CoCdIn<sub>2</sub> in P4<sub>2</sub>/mnm was studied in r2SCAN+rVV10, where its mass per unit volume equals 8.42 g cm⁻³, its energy relative to competing phases equals 26 meV per atom, its atomisation energy per atom equals 2.89 eV atom⁻¹ and its electronic DOS g(E<sub>F</sub>) equals 0.30 per eV per atom.
Ca<sub>3</sub>WO<sub>6</sub> (tricalcium tungstate) in R-3 was studied in r2SCAN+rVV10, where its ΔH<sub>f</sub> equals -3.12 eV atom⁻¹. Measurements on Ca3WO6 (P21/c) find a formation enthalpy of -2933 kJ/mol, or -3.0399 eV/atom (298 K).
Within r2SCAN+rVV10, the (100) Zr<sub>24</sub>P<sub>8</sub>H surface in P2 is found to have a surface energy per unit area of 2.14 J/m2.
Within r²SCAN, MgAl<sub>2</sub>Te<sub>4</sub> in I-4 is found to have a ΔH<sub>f</sub> of -0.71 eV atom⁻¹.
Within HSE06, Cs<sub>2</sub>Zn<sub>3</sub>S<sub>4</sub> in Ibam is found to have a computed E<sub>g</sub>^dir of 3.99 eV and a computed energy gap including spin-orbit interaction of 3.95 eV.
Sr<sub>3</sub>Al<sub>2</sub>O<sub>6</sub> (tristrontium aluminate) in R-3m was studied in HSE06, where its computed E<sub>g</sub>^dir equals 4.93 eV. Experimentally, Sr3Al2O6 (Pa-3) has a band gap of 6.3 eV.
Within r²SCAN, BaCu<sub>8</sub>P<sub>4</sub> in I4/m (substrate: Fe(001)) is found to have a misfit strain for the best simple lattice match to Fe(001) of 15.2 % and a MCIA on the iron (001) substrate for mismatch up to 2% of 107 Å².
the (211) RaPd<sub>2</sub>P<sub>4</sub> surface in I4/mmm was studied in r²SCAN (remark: on (211), with the saddle 0.17 eV below the gas), where its E<sub>a</sub>(H<sub>2</sub>S(g) dissociative adsorption, r2SCAN) equals 0.00 eV.
Within HSE06, AgZn2AlSe4 in I-4 is found to have a computed E<sub>gap</sub> of 2.09 eV.
The (010) surface of Mg3ZnSe4 in Pmn21 was studied in RPBE, where its E<sub>ads</sub>(H) from RPBE equals 1.85 eV.
Pd on Cu's site in Cu3Ga3Te4Se2 in C2 was studied in the study of a defect (r2SCAN+rVV10, against HSE06's band edges), where its defect formation energy (DFE) with E<sub>F</sub> at the center of the band gap, under defect-favoring growth conditions equals 1.07 eV.
Within r²SCAN, K<sub>2</sub>Hf<sub>2</sub>O<sub>5</sub> in Pnna is found to have a magnetic moment per atom of 0.00 Bohr magnetons per atom.
Within r2SCAN+rVV10, FePdSb<sub>6</sub> in C2/m is found to have a ΔH<sub>f</sub> of -0.14 eV atom⁻¹.
Ca<sub>4</sub>Ni<sub>3</sub>C<sub>5</sub> in C2/m was studied in r²SCAN, where its V/N equals 15.5 Å³/atom.
Cs10Mo6N15 in R-3c was studied in HSE06, where its computed E<sub>gap</sub> equals 0.00 eV.
rhombohedral antimony telluride in R-3m was studied in vdW-DF-cx, where its mass per unit volume equals 6.53 g cm⁻³, its energy relative to competing phases equals -31 meV per atom and its electronic DOS g(E<sub>F</sub>) equals 0.00 per eV per atom. In experiments on it, the density is 6.5 g/cm³ (300 K).